crystal; space group; theory; result
Gd4O4Se4V; C2/m; DFT-r2SCAN; mean V spin magnetic moment including the spin polarization it induces 1 Bohr magnetons
K3Cu2HP4O14; P-1; r2SCAN+U; mean Cu spin magnetic moment including the spin polarization it induces 1 Bohr magnetons
Mn4RuW; F-43m; DFT-r2SCAN; mean Mn spin magnetic moment including the spin polarization it induces 2.01 Bohr magnetons
NaCo(SO4)F·2H2O; P21/m; r2SCAN+U; mean Co spin magnetic moment including the spin polarization it induces 3 Bohr magnetons
Ba2NiO8P2; P21/c; r2SCAN+U; mean Ni spin magnetic moment including the spin polarization it induces 2 Bohr magnetons
CuO4PtZn; Imma; r2SCAN+U; mean Cu spin magnetic moment including the spin polarization it induces 1 Bohr magnetons
SrCoSbO5; C2/c; r2SCAN+U; mean Co spin magnetic moment including the spin polarization it induces 4 Bohr magnetons
F5MgNi; C2/c; r2SCAN+U; mean Ni spin magnetic moment including the spin polarization it induces 1 Bohr magnetons
FeO6RhSb; P-31c; DFT-r2SCAN; mean Fe spin magnetic moment including the spin polarization it induces 7.18 Bohr magnetons
FeNi2S4; Imma; DFT-r2SCAN; mean Fe spin magnetic moment including the spin polarization it induces 1.35 Bohr magnetons
AsO4Pd; Pnc2; DFT-r2SCAN; mean Pd spin magnetic moment including the spin polarization it induces 1 Bohr magnetons
BrCl2InMn; P21/m; r2SCAN+U+rVV10; mean Mn spin magnetic moment including the spin polarization it induces 5 Bohr magnetons
CrMg6O8V; P4/mmm; DFT-r2SCAN; "mean Cr spin magnetic moment including the spin polarization it induces 3.86 Bohr magnetons; mean V spin magnetic moment including the spin polarization it induces 2.87 Bohr magnetons"
Lu2MnO2Se2; P-4m2; DFT-r2SCAN; mean Mn spin magnetic moment including the spin polarization it induces 5 Bohr magnetons
Co3O12Rh4; Im-3; DFT-r2SCAN; mean Co spin magnetic moment including the spin polarization it induces 1.95 Bohr magnetons
BiMn3O8; P4332; DFT-r2SCAN; mean Mn spin magnetic moment including the spin polarization it induces 2.66 Bohr magnetons
AlCa2MnO5; Ima2; DFT-r2SCAN; mean Mn spin magnetic moment including the spin polarization it induces 3.99 Bohr magnetons
PdPtTi2; Cmmm; DFT-r2SCAN; mean Ti spin magnetic moment including the spin polarization it induces 0.77 Bohr magnetons
Ca2TaWO6; R3; r2SCAN+U; mean W spin magnetic moment including the spin polarization it induces 3 Bohr magnetons
MnNiSi2Y; I-4m2; DFT-r2SCAN; mean Mn spin magnetic moment including the spin polarization it induces 3.91 Bohr magnetons
C2CuO6Sr; P-1; r2SCAN+U; mean Cu spin magnetic moment including the spin polarization it induces 1 Bohr magnetons
CaFeIO2; C2/m; DFT-r2SCAN; mean Fe spin magnetic moment including the spin polarization it induces 4.78 Bohr magnetons
Mg3NiO4; Pm-3m; DFT-r2SCAN; mean Ni spin magnetic moment including the spin polarization it induces 1.8 Bohr magnetons
Fr2NbBr4Cl2; I4/mmm; r2SCAN+rVV10; mean Nb spin magnetic moment including the spin polarization it induces 1 Bohr magnetons